Q: What does binary-encounter-Bethe (BEB) theory on G0W0 levels//ωB97X-D3(BJ) give for gaseous GaHF2 (name: difluorohydridogallium) (remark: not checked against measurements)?
A: The total electron-impact ionization cross section Q_ion(15 eV) is 0.0893 Å², the total electron-impact ionization cross section Q_ion(20 eV) is 1.04 Å², the total electron-impact ionization cross section Q_ion(30 eV) is 2.67 Å², the total electron-impact ionization cross section Q_ion(50 eV) is 4.47 Å², the total electron-impact ionization cross section Q_ion(70 eV) is 5.23 Å² and the total electron-impact ionization cross section Q_ion(100 eV) is 5.58 Å².